Computed values

cubic YRh2(2 1 1) (Fd-3m, cubic); r²SCAN; surface energy σ: 1.96 J m⁻²
orthorhombic KSrNb2O6F (Immm, orthorhombic); r²SCAN; shear modulus: 41 GPa; Young's modulus of elasticity: 106 GPa
orthorhombic La6ZnSi2 (Immm, orthorhombic); r²SCAN; clean-limit λL (r2SCAN, SOC-corrected where applicable): 159 nm; ξ_clean (r²SCAN, incl. spin-orbit coupling correction, if any): 183 nm; λ⟨ω²⟩ (r2SCAN, with any SOC correction): 64 meV²; logarithmic moment ω_log of the Eliashberg spectral function at the r2SCAN level, after any spin-orbit correction: 7.1 meV; thermodynamic critical field Hc at 0 K: 9 mT
orthorhombic BaCaSn (Pnma, orthorhombic), temperature: 600, carriers: holes, doping: 19; r²SCAN; P-wave modulus M as provided to AMSET: 56 GPa
monoclinic Cu2SiSe3(1 0 1) (Cc, monoclinic); r²SCAN+D4 (remark: may be polar); surface energy σ: 0.56 J m⁻²
tetragonal Y4Co3Ga16 (P4/mmm, tetragonal); r²SCAN; hyperbolic window width ΔE: 0.00 eV; C*: 0.0; CIELAB lightness: 81; CIELAB a*: 0.00; CIELAB yellow-blue coordinate b*: 0.0; minimum ħω_p over polarizations: 1.52 eV
YAB (yttrium aluminium borate), (10-11) slab; r²SCAN; surface energy σ: 1.03 J m⁻²
tetragonal SnTe2 (tin ditelluride) (I-42d, tetragonal); r²SCAN; conduction-band effective mass: 0.34 mₑ